Calculated properties

Compound & Space group & Theory & Remark & Energy of mixing from TiSiO4 and ZrSiO4 in the F-43m structure [meV/atom] \\
\hline
tetragonal ZrTiSi₂O₈ & P4̄m2 & PBE+U & doubtful: it includes the strain energy of another functional's geometry & 3.864 \\